Computed values

Compound	Space group	Theory	Result
Y6SbP4	Cmcm	r²SCAN	Y 4d PDOS at E$_{F}$ (states/eV/Y atom) 0.56; Sb 5s PDOS at E$_{F}$ (states/eV/Sb atom) 0.004; Sb 5p PDOS at E$_{F}$ (states/eV/Sb atom) 0.050; P 3p PDOS at E$_{F}$ (states/eV/P atom) 0.052
Ca$_{2}$RhCuSn$_{4}$	Amm2, #38	r²SCAN	Ca 3d PDOS at E$_{F}$ (states/eV/Ca atom) 0.28; Rh 4d PDOS at E$_{F}$ (states/eV/Rh atom) 0.35; Cu 3d PDOS at E$_{F}$ (states/eV/Cu atom) 0.098; Sn 5s PDOS at E$_{F}$ (states/eV/Sn atom) 0.063; Sn 5p PDOS at E$_{F}$ (states/eV/Sn atom) 0.31
La2YPt4Ge3	P-4m2	r²SCAN	La 5d PDOS at E$_{F}$ (states/eV/La atom) 0.85; La 4f PDOS at E$_{F}$ (states/eV/La atom) 0.13; Y 4d PDOS at E$_{F}$ (states/eV/Y atom) 0.73; Pt 5d PDOS at E$_{F}$ (states/eV/Pt atom) 0.40; Ge 4s PDOS at E$_{F}$ (states/eV/Ge atom) 0.053; Ge 4p PDOS at E$_{F}$ (states/eV/Ge atom) 0.55
HfTi$_{2}$Pd	P4mm, #99	r²SCAN	Hf 5d PDOS at E$_{F}$ (states/eV/Hf atom) 0.88; Ti 3d PDOS at E$_{F}$ (states/eV/Ti atom) 1.04; Pd 4d PDOS at E$_{F}$ (states/eV/Pd atom) 0.19
Ca$_{7}$In$_{10}$	R$\bar{3}$m, #166	r²SCAN	Ca 3d PDOS at E$_{F}$ (states/eV/Ca atom) 0.40; In 5s PDOS at E$_{F}$ (states/eV/In atom) 0.066; In 5p PDOS at E$_{F}$ (states/eV/In atom) 0.28
ScMg2CSb	P4/mmm	r²SCAN	Sc 3d PDOS at E$_{F}$ (states/eV/Sc atom) 0.16; C 2p PDOS at E$_{F}$ (states/eV/C atom) 0.14; Sb 5s PDOS at E$_{F}$ (states/eV/Sb atom) 0.003; Sb 5p PDOS at E$_{F}$ (states/eV/Sb atom) 0.12
Ca3Mg4Ag4	Immm	r²SCAN	Ca 3d PDOS at E$_{F}$ (states/eV/Ca atom) 0.57; Ag 4d PDOS at E$_{F}$ (states/eV/Ag atom) 0.027
SmTiGe	I4/mmm, #139	r²SCAN	Sm 5d PDOS at E$_{F}$ (states/eV/Sm atom) 0.41; Ti 3d PDOS at E$_{F}$ (states/eV/Ti atom) 0.63; Ge 4s PDOS at E$_{F}$ (states/eV/Ge atom) 0.003; Ge 4p PDOS at E$_{F}$ (states/eV/Ge atom) 0.079
HfFeRhGa	F$\bar{4}$3m, #216	r²SCAN	Hf 5d PDOS at E$_{F}$ (states/eV/Hf atom) 0.052; Fe 3d PDOS at E$_{F}$ (states/eV/Fe atom) 0.13; Rh 4d PDOS at E$_{F}$ (states/eV/Rh atom) 0.12; Ga 4s PDOS at E$_{F}$ (states/eV/Ga atom) 0.002; Ga 4p PDOS at E$_{F}$ (states/eV/Ga atom) 0.053
Mo$_{2}$Ni$_{3}$Ge	P6$_{3}$/mmc, #194	r²SCAN	Mo 4d PDOS at E$_{F}$ (states/eV/Mo atom) 0.86; Ni 3d PDOS at E$_{F}$ (states/eV/Ni atom) 0.63; Ge 4s PDOS at E$_{F}$ (states/eV/Ge atom) 0.032; Ge 4p PDOS at E$_{F}$ (states/eV/Ge atom) 0.16
BaAg$_{2}$SbAs	P4/nmm, #129	r²SCAN+rVV10	Ba 5d PDOS at E$_{F}$ (states/eV/Ba atom) 0.21; Ag 4d PDOS at E$_{F}$ (states/eV/Ag atom) 0.14; Sb 5s PDOS at E$_{F}$ (states/eV/Sb atom) 0.011; Sb 5p PDOS at E$_{F}$ (states/eV/Sb atom) 0.78; As 4s PDOS at E$_{F}$ (states/eV/As atom) 0.037; As 4p PDOS at E$_{F}$ (states/eV/As atom) 0.63
LaRh$_{2}$IrAl$_{4}$	R$\bar{3}$m, #166	r²SCAN	La 5d PDOS at E$_{F}$ (states/eV/La atom) 0.75; La 4f PDOS at E$_{F}$ (states/eV/La atom) 0.070; Rh 4d PDOS at E$_{F}$ (states/eV/Rh atom) 0.32; Ir 5d PDOS at E$_{F}$ (states/eV/Ir atom) 0.19; Al 3p PDOS at E$_{F}$ (states/eV/Al atom) 0.22
Rh$_{2}$Ga	I4/mmm, #139	r²SCAN	Rh 4d PDOS at E$_{F}$ (states/eV/Rh atom) 1.67; Ga 4s PDOS at E$_{F}$ (states/eV/Ga atom) 0.021; Ga 4p PDOS at E$_{F}$ (states/eV/Ga atom) 0.13
Ba$_{2}$Sr$_{6}$IrPd	Fm$\bar{3}$m, #225	r²SCAN	Ba 5d PDOS at E$_{F}$ (states/eV/Ba atom) 0.80; Sr 4d PDOS at E$_{F}$ (states/eV/Sr atom) 0.50; Ir 5d PDOS at E$_{F}$ (states/eV/Ir atom) 0.17; Pd 4d PDOS at E$_{F}$ (states/eV/Pd atom) 0.062
LiTl$_{4}$Pa$_{3}$Se$_{8}$	R$\bar{3}$m, #166	r²SCAN+rVV10	Tl 6s PDOS at E$_{F}$ (states/eV/Tl atom) 0.002; Tl 6p PDOS at E$_{F}$ (states/eV/Tl atom) 0.047; Pa 6d PDOS at E$_{F}$ (states/eV/Pa atom) 0.42; Pa 5f PDOS at E$_{F}$ (states/eV/Pa atom) 1.14; Se 4p PDOS at E$_{F}$ (states/eV/Se atom) 0.034
RbNi$_{4}$As$_{3}$	P4/mmm, #123	r²SCAN	Ni 3d PDOS at E$_{F}$ (states/eV/Ni atom) 0.79; As 4s PDOS at E$_{F}$ (states/eV/As atom) 0.015; As 4p PDOS at E$_{F}$ (states/eV/As atom) 0.46